DFT results

When Sn4SiGe5 (Imm2) is calculated with DFT (r2SCAN), the volume is 27 Å³/atom.
We ran DFT (PBE) on Fe5Mo3 (Im-3m) (+3.6% biaxial (111) strain at constant perpendicular cell length) and found that its net magnetic moment is 1.3 μB/atom.
When zinc-blende CdS (F-43m) is calculated with HSE06@PBE, the calculated band gap is 1.9 eV. Measurements on it find a band gap of 2.5 eV (cubic, 298 K).
When ScInAlN3 (P3m1) is calculated with DFT (PBEsol), the calculated smallest direct gap is 2.181 eV.
We ran DFT (PBEsol) on InAl2AsP2 (Cm) and found that its bulk modulus is 75 GPa.
We ran DFT (PBE) on EuCaMn4P4 (P2/m) ((001) plane strained biaxially by -1.6%) and found that its longest distance from Ca to its first shell of neighbours is 2.901 Å and its strain normal to the (001) plane is 0.972 %.
We ran DFT (PBEsol) on inverse perovskite Sc3InN (remark: doubtful) and found that its density of states at the Fermi level is 0.460 states/eV per atom.
We ran PET-OMat-S (machine-learned potential) on InBeP (P4/nmm) and found that its volume is 19 Å³/atom.
When Ga4TeSe3 (P-3m1) is calculated with r2SCAN+D3(BJ), the volume is 26 Å³/atom.
We ran DFT (PBEsol) on InAlN2 (Cm) ((001) plane strained biaxially by -0.8%) and found that its mean electron effective mass is 0.16 m_e.
When WMo7 (P2/m) (+1.2% biaxial strain in the (100) plane) is calculated with EAM (force field), the volume is 16 Å³/atom.
When Cd5S4Se (Cm) (+1% biaxial strain in the (010) plane) is calculated with Stillinger-Weber (force field), the energy relative to the unstrained cell is 2.151 meV/atom and the mean in-plane stress, positive in tension is 1.294 GPa.
When ZnO (P63mc) is calculated with DFT (PBE), the volume is 12 Å³/atom.
We ran PBE0 on In2GaAlAs4 (Fmm2) and found that its calculated band gap is 1.6 eV.
When LT-TiPtGe ((001) plane strained biaxially by +0.8%) is calculated with DFT (PBEsol), the volume is 17 Å³/atom.
When Ga3AlB2N6 (P-6m2) is calculated with vdW-DF-cx, the mean electron effective mass is 0.81 m_e.
We ran DFT-LDA on Br2Cl3F3 (Cm) and found that its calculated smallest direct gap is 1.576 eV.
When Ga5Al3Se8 (P3m1) ((0001) plane strained biaxially by +3%) is calculated with PBE+D3(BJ), the volume is 26 Å³/atom.
We ran DFT (PBEsol) on an atomically thin sheet of HfZrS4 (under an in-plane biaxial strain of +6%) and found that its energy relative to the unstrained cell is 71.03 meV/atom and its mean in-plane stress, positive in tension is 4.509 N/m.
We ran MACE-MPA-0 (machine-learned potential) on NiV2 (Fm-3m) and found that its elastic constant C11 is 125.9 GPa, its elastic constant C12 is 126.3 GPa and its elastic constant C44 is -0.05 GPa.
We ran DFT (PBEsol) on SrScC4 (C2/m) and found that its density is 3.588 g/cm³, its mean distance to the nearest neighbour is 1.679 Å, its lattice constant a is 7.300 Å, its lattice constant b is 3.601 Å, its lattice constant c is 7.189 Å and its β of the conventional cell is 117.8 °.
When TiAlNb5Ru7 (Amm2) is calculated with PET-OMat-S (machine-learned potential), the volume is 16 Å³/atom.
When InScZnO4 (R3m) (+3% strain along the [1-100] axis, no transverse cell relaxation) is calculated with DFT (PBEsol), the energy relative to the unstrained cell is 7.418 meV/atom and the uniaxial stress, positive in tension is 6.772 GPa.
We ran DFT (PBE) on an atomically thin sheet of Si2AsP (under an in-plane biaxial strain of -2%) and found that its electron affinity is 3.7 eV.